Calculated properties

* tetragonal ZnCdGe₂P₄ [I4̄], Hᵢ: r2SCAN, against HSE06's band edges defect's donor level, below the conduction-band bottom 0.55 eV, defect's deepest level, from the nearer band edge 0.55 eV, defect's acceptor level, above the valence-band top 1.29 eV, formation energy of interstitial H⁺ at the valence-band top 0.68 eV
* monoclinic ZnCu₂SiSe₂S₂ [C2], Pd_Cu: r2SCAN, against HSE06's band edges defect's donor level, below the conduction-band bottom 1.54 eV, defect's acceptor level, above the valence-band top 1.30 eV, defect's deepest level, from the nearer band edge 0.75 eV, peak of the defect's emission 1.11 eV, defect's classical barrier to capture 1.55 eV
* orthorhombic La₂Sr₂O₅ [Cmce], Kᵢ: r2SCAN, against HSE06's band edges defect's donor level, below the conduction-band bottom 0.29 eV, defect's deepest level, from the nearer band edge 0.29 eV
* β-FeP₄ [C2/c], Coᵢ: r2SCAN, against HSE06's band edges defect's donor level, below the conduction-band bottom 0.84 eV, defect's acceptor level, above the valence-band top 1.24 eV, defect's deepest level, from the nearer band edge 0.84 eV
* β-SnS, Clᵢ: r2SCAN+rVV10, against HSE06's band edges defect's donor level, below the conduction-band bottom 0.02 eV, defect's acceptor level, above the valence-band top 0.55 eV, defect's deepest level, from the nearer band edge 0.02 eV
* orthorhombic SnHfS₃ [Pnma], Ga_Hf: r2SCAN, against HSE06's band edges (remark: relaxed again to a volume 10% larger than its try's) defect's donor level, below the conduction-band bottom 1.65 eV, defect's deepest level, from the nearer band edge 0.24 eV, Ga's acceptor level above the valence-band top 0.24 eV
* monoclinic ZrO2 [P21/c], W on Zr's site: r2SCAN, against HSE06's band edges defect's donor level, below the conduction-band bottom 1.74 eV, defect's acceptor level, above the valence-band top 4.91 eV, defect's deepest level, from the nearer band edge 2.26 eV
* rhombohedral YLa₃O₆ [R3̄], Pᵢ: r2SCAN, against HSE06's band edges defect's donor level, below the conduction-band bottom 2.17 eV, defect's acceptor level, above the valence-band top 3.21 eV, defect's deepest level, from the nearer band edge 2.32 eV
* triclinic NbSe₂Cl₂ [P1̄], Ge_Se: r2SCAN+rVV10, against HSE06's band edges defect's donor level, below the conduction-band bottom 1.68 eV, defect's acceptor level, above the valence-band top 1.35 eV, defect's deepest level, from the nearer band edge 0.53 eV
* monoclinic ordered Ga₀.₁₂₅Al₀.₈₇₅N [Cm], Ge_Ga: r2SCAN, against HSE06's band edges defect's donor level, below the conduction-band bottom 0.65 eV, defect's deepest level, from the nearer band edge 0.65 eV
* orthorhombic ZrBi₂O₅ [Pnma], Mgᵢ: r2SCAN, against HSE06's band edges defect's donor level, below the conduction-band bottom 0.07 eV, defect's deepest level, from the nearer band edge 0.07 eV
* rhombohedral Bi₂GeS₄ [R3̄m], Znᵢ: a hydrogen-like model (on r2SCAN+rVV10's band mass) (remark: a hydrogen-like estimate) defect's donor level, below the conduction-band bottom 0.00 eV, defect's deepest level, from the nearer band edge 0.00 eV
* Mg9Si5 [P63/m], interstitial Mg: r2SCAN, against HSE06's band edges defect's donor level, below the conduction-band bottom 0.01 eV, defect's deepest level, from the nearer band edge 0.07 eV
* wolframite TaInO₄, Cᵢ: r2SCAN, against HSE06's band edges defect's donor level, below the conduction-band bottom 1.78 eV, defect's acceptor level, above the valence-band top 3.86 eV, defect's deepest level, from the nearer band edge 2.36 eV
* Si2ON2 [Cmc21], S on N's site: r2SCAN, against HSE06's band edges defect's donor level, below the conduction-band bottom 1.96 eV, defect's acceptor level, above the valence-band top 4.65 eV, defect's deepest level, from the nearer band edge 1.96 eV
* tetragonal Cd₂GeSiP₄ [I4̄], Hᵢ: r2SCAN, against HSE06's band edges defect's donor level, below the conduction-band bottom 0.71 eV, defect's deepest level, from the nearer band edge 0.71 eV, defect's acceptor level, above the valence-band top 1.37 eV, formation energy of interstitial H⁺ at the valence-band top 0.52 eV
* monoclinic ordered Sc₀.₁₂₅Ga₀.₈₇₅N [Cm], Hᵢ: r2SCAN, against HSE06's band edges defect's donor level, below the conduction-band bottom 0.42 eV, defect's deepest level, from the nearer band edge 0.42 eV, defect's acceptor level, above the valence-band top 2.96 eV, formation energy of interstitial H⁺ at the valence-band top -0.73 eV
* orthorhombic ordered Sn₀.₇₅Ge₀.₂₅O₂ [Immm], Fᵢ: r2SCAN, against HSE06's band edges defect's donor level, below the conduction-band bottom 0.99 eV, defect's acceptor level, above the valence-band top 1.89 eV, defect's deepest level, from the nearer band edge 0.99 eV
* perovskite YGaO3 [Pnma], interstitial Ag: r2SCAN, against HSE06's band edges defect's donor level, below the conduction-band bottom 0.84 eV, defect's acceptor level, above the valence-band top 4.97 eV, defect's deepest level, from the nearer band edge 1.86 eV
* rhombohedral BiAlO3 [R3c], interstitial O: r2SCAN, against HSE06's band edges defect's donor level, below the conduction-band bottom 3.29 eV, defect's acceptor level, above the valence-band top 2.60 eV, defect's deepest level, from the nearer band edge 1.54 eV
* K2ZrSi3O9 [P63/m], O vacancy: r2SCAN, against HSE06's band edges defect's donor level, below the conduction-band bottom 3.70 eV, defect's deepest level, from the nearer band edge 2.98 eV
* trigonal MgBaO₂ [P3₁21], Znᵢ: r2SCAN, against HSE06's band edges defect's donor level, below the conduction-band bottom 1.48 eV, defect's deepest level, from the nearer band edge 1.48 eV
* orthorhombic Bi₂SiO₅ [Cmc2₁], Zn_Bi: r2SCAN, against HSE06's band edges defect's donor level, below the conduction-band bottom 3.26 eV, defect's acceptor level, above the valence-band top 0.77 eV, defect's deepest level, from the nearer band edge 0.77 eV
* tetragonal GaMg₂AgTe₄ [I4̄2m], Seᵢ: r2SCAN+rVV10, against HSE06's band edges defect's donor level, below the conduction-band bottom 1.93 eV, defect's acceptor level, above the valence-band top 1.87 eV, defect's deepest level, from the nearer band edge 0.31 eV